Simulation summary

[PET-MAD-S 1.6+D3(BJ) (machine-learned potential)] IrSeF (P3m1): E_form = -0.79 eV/atom